Simulation summary

The etch step (*Ge)2(*GeH)Ge(SH) + HCl(g) → (*Ge)(*GeH)GeCl(SH) + *GeH (HCl breaking the Ge-Ge back bond) on Ge(100)-(2×1) slab, one SH plus one H per dimer, every SH on the same row side (at a site where one Ge atom starts bonded to S at 2.26, Ge at 2.45, Ge at 2.46, Ge at 2.50 Å, 1.28 nm² cell) was studied in transition-state theory on rev-vdW-DF2//r²SCAN+rVV10 (remark: r2SCAN+rVV10 missed its lab check on barriers; a lower path may exist), where its log10 of the rate per vacant site in s⁻¹ for barrier crossing from the gas phase, 1 Torr and 25 °C equals -12.6, its log10 of the rate per vacant site in s⁻¹ for barrier crossing from the gas phase, 1 Torr and 250 °C equals -6.0, its log10 of the rate per vacant site in s⁻¹ for barrier crossing from the gas phase, 1 Torr and 600 °C equals -2.4, its log10 of the rate constant (s⁻¹) from the adsorbed state at 25 °C equals -6.8, its log10 of the rate constant (s⁻¹) from the adsorbed state at 250 °C equals 1.6 and its log10 of the rate constant (s⁻¹) from the adsorbed state at 600 °C equals 6.1.
Within transition-state theory on rev-vdW-DF2//r²SCAN+rVV10, the reaction N2H4 → NHNH2* + H* (dissociative adsorption) on bare InAs(110) (1.57 nm² cell) (remark: r2SCAN+rVV10 missed its lab check on barriers) is found to have a log₁₀ of the rate of crossing the barrier from the gas, per free site, in s⁻¹, at p = 1 Torr and T = 200 °C of -6.0, a log₁₀ of the rate of crossing the barrier from the gas, per free site, in s⁻¹, at p = 1 Torr and T = 300 °C of -4.8, a log₁₀ of the rate of crossing the barrier from the gas, per free site, in s⁻¹, at p = 1 Torr and T = 400 °C of -3.9, a log10 of the rate constant in s⁻¹ from the adsorbed state at 100 °C of -10.5, a log10 of the rate constant in s⁻¹ from the adsorbed state at 200 °C of -5.8 and a log10 of the rate constant in s⁻¹ from the adsorbed state at 300 °C of -2.7.
Within transition-state theory on r²SCAN+rVV10, the ligand transfer F* + SiCl(CH3)3 → Cl* + SiF(CH3)3, which hands Cl to a top Al atom (originally bonded to 2 O and 2 F) on amorphous Al2O3 with 7.2 F per nm² (1.11 nm² cell) (remark: this method missed its lab check on barriers; one patch of a glass that a learned potential made; the barrier may be largely the molecule's release from another site; the surface is metastable, as it has a lower form) is found to have a log10 of the rate per vacant site in s⁻¹ for barrier crossing from the gas phase, 1 Torr and 150 °C of -2.4, a log10 of the rate per vacant site in s⁻¹ for barrier crossing from the gas phase, 1 Torr and 250 °C of -1.9, a log10 of the rate per vacant site in s⁻¹ for barrier crossing from the gas phase, 1 Torr and 350 °C of -1.6, a log10 of the rate constant (s⁻¹) from the adsorbed state at 150 °C of 0.3, a log10 of the rate constant (s⁻¹) from the adsorbed state at 250 °C of 2.5 and a log10 of the rate constant (s⁻¹) from the adsorbed state at 350 °C of 3.9.
The ligand transfer F* + SiCl3(CH3) → Cl* + SiFCl2(CH3), which hands Cl to a top Li atom (originally bonded to 5 F) on (100) surface of LiF (1.18 nm² cell) was studied in transition-state theory on r²SCAN+rVV10 (remark: this method missed its lab check on barriers; a lower path may exist; the products lie above the transition state), where its log10 of the rate per vacant site in s⁻¹ for barrier crossing from the gas phase, 1 Torr and 150 °C equals -6.4, its log10 of the rate per vacant site in s⁻¹ for barrier crossing from the gas phase, 1 Torr and 250 °C equals -4.9, its log10 of the rate per vacant site in s⁻¹ for barrier crossing from the gas phase, 1 Torr and 350 °C equals -3.9, its log10 of the rate constant (s⁻¹) from the adsorbed state at 150 °C equals 0.9, its log10 of the rate constant (s⁻¹) from the adsorbed state at 250 °C equals 3.1 and its log10 of the rate constant (s⁻¹) from the adsorbed state at 350 °C equals 4.5.
The reaction O-W(NtBu)2(NMe2)* + H2S → O-W(NtBu)2(SH)* + HNMe2 (co-reactant's ligand exchange; following O-H* + W(NtBu)2(NMe2)2 → O-W(NtBu)2(NMe2)* + HNMe2; the grafted W is bonded to one O of the surface) on α-cristobalite SiO2(101) surface with 4.9 single silanol groups/nm² (1.63 nm² cell) was studied in transition-state theory on r²SCAN+rVV10 (remark: this method missed its lab check on barriers; a lower path may exist), where its base-10 logarithm of the forward reaction rate (s⁻¹ per vacant site) for the gaseous reactant at 1 Torr and 100 °C equals -4.6, its base-10 logarithm of the forward reaction rate (s⁻¹ per vacant site) for the gaseous reactant at 1 Torr and 200 °C equals -3.1, its base-10 logarithm of the forward reaction rate (s⁻¹ per vacant site) for the gaseous reactant at 1 Torr and 300 °C equals -2.1, its base-10 logarithm of the forward reaction rate (s⁻¹ per vacant site) for the gaseous reactant at 1 Torr and 400 °C equals -1.3, its log10 of the rate constant (s⁻¹) for reaction from the adsorbed state at 100 °C equals -0.5 and its log10 of the rate constant (s⁻¹) for reaction from the adsorbed state at 200 °C equals 2.3.
The reaction NH3(g) + C2H5* → NH2* + C2H6(g) (exchange with a surface group; the molecule's H atom bonds to the surface group's C atom, and the rest of the molecule stays on the surface) at a surface Ga atom on (0001) surface of GaN, hydrogen-terminated away from the reaction site (H on three top atoms in four, a neighbouring Ga bears H, 1.05 nm² cell) was studied in transition-state theory on rev-vdW-DF2//r²SCAN+rVV10 (remark: not checked against measurements; the barrier may be largely the molecule's release from another site), where its log₁₀ of the rate of crossing the barrier from the gas, per free site, in s⁻¹, at p = 1 Torr and T = 700 °C equals 3.4, its log₁₀ of the rate of crossing the barrier from the gas, per free site, in s⁻¹, at p = 1 Torr and T = 900 °C equals 3.3, its log₁₀ of the rate of crossing the barrier from the gas, per free site, in s⁻¹, at p = 1 Torr and T = 1100 °C equals 3.2, its log10 of the rate constant in s⁻¹ from the adsorbed state at 700 °C equals 5.6, its log10 of the rate constant in s⁻¹ from the adsorbed state at 900 °C equals 6.8 and its log10 of the rate constant in s⁻¹ from the adsorbed state at 1100 °C equals 7.7.
Within transition-state theory on rev-vdW-DF2//r²SCAN+rVV10, the etch step CH3F(g) → CH3 (on 3 Re) + F (on 3 Re) (CH3F breaking its C-F bond) on bare rhenium (0001) facet (1.05 nm² cell) (remark: not checked against measurements) is found to have a log10 of the rate per vacant site in s⁻¹ for barrier crossing from the gas phase, 1 Torr and 25 °C of -10.3, a log10 of the rate per vacant site in s⁻¹ for barrier crossing from the gas phase, 1 Torr and 250 °C of -4.2, a log10 of the rate per vacant site in s⁻¹ for barrier crossing from the gas phase, 1 Torr and 600 °C of -0.7, a log10 of the rate constant (s⁻¹) from the adsorbed state at 25 °C of -3.9, a log10 of the rate constant (s⁻¹) from the adsorbed state at 250 °C of 3.7 and a log10 of the rate constant (s⁻¹) from the adsorbed state at 600 °C of 7.8.
The ligand transfer F* + HCl → Cl* + HF, which hands Cl to a top Hf atom (originally bonded to 6 F) on (-111) surface of HfF4 (1.78 nm² cell) was studied in transition-state theory on r²SCAN+rVV10 (remark: this method missed its lab check on barriers; the barrier may be largely the molecule's release from another site; the products lie above the transition state), where its log10 of the rate per vacant site in s⁻¹ for barrier crossing from the gas phase, 1 Torr and 150 °C equals 3.5, its log10 of the rate per vacant site in s⁻¹ for barrier crossing from the gas phase, 1 Torr and 250 °C equals 3.3, its log10 of the rate per vacant site in s⁻¹ for barrier crossing from the gas phase, 1 Torr and 350 °C equals 3.1, its log10 of the rate constant (s⁻¹) from the adsorbed state at 150 °C equals 8.5, its log10 of the rate constant (s⁻¹) from the adsorbed state at 250 °C equals 9.3 and its log10 of the rate constant (s⁻¹) from the adsorbed state at 350 °C equals 9.9.